Simulation summary

## Ga₂CuIr₂MnTi₂ in P-4m2
r2SCAN results
Cu 3d orbital occupancy per atom: 9.7
centroid of the occupied Cu 3d PDOS (E_F = 0): -3.48 eV
Ga 4s orbital occupancy per atom: 1.2
centroid of the occupied Ga 4s PDOS (E_F = 0): -7.77 eV
Ga 4p orbital occupancy per atom: 2.7
centroid of the occupied Ga 4p PDOS (E_F = 0): -3.90 eV

## Ti-Ta-Ru compound Ti₂TaRu in P4/mmm
r2SCAN results
bare Drude plasma energy: 5.08 eV
minimum unscreened plasma energy over polarizations: 3.51 eV
lowest plasmon excitation energy: 11.93 eV
α_s (opaque sample): 40 %
light transmittance τ_v of a 10 nm layer: 17 %
hyperbolic bandwidth: 0.00 eV

## KHg(CN)2Cl·H2O in Pnma
r²SCAN+rVV10 results
average volume per atom: 17.0 Å^3/atom

## Mg-Pd-Zn compound Mg₂Pd₃Zn₆ in P-1
r2SCAN results
average volume per atom: 14.8 Å^3/atom